Crystal & Case & Theory & Remark & Isotropic ¹⁷O hyperfine coupling [MHz] & Principal ¹⁷O hyperfine value (smallest in size) [MHz] & Principal ¹⁷O hyperfine value (middle in size) [MHz] & Principal ¹⁷O hyperfine value (largest in size) [MHz] \\
\hline
amorphous indium gallium zinc oxide with an atomic ratio of In:Ga:Zn = 4:1:1 & O atom (neighbours In at 2.07 Å (which has 6 O), In at 2.16 Å (4 O), In at 2.28 Å (6 O), In at 2.51 Å (6 O); 3.25 Å from the defect) at an O vacancy (charge +1; the missing O was bonded to 2 In and 1 Ga; nearest metals In at 1.9 Å, In at 2.0 Å, Ga at 2.8 Å, In at 3.2 Å and In at 4.0 Å) & HSE06 on r2SCAN geometries & not checked against measurements; a learned potential made the glass; it may ionize in a larger cell; this form is never the stable one in HSE06 & -37.5 & -29.9 & -30.0 & -52.6 \\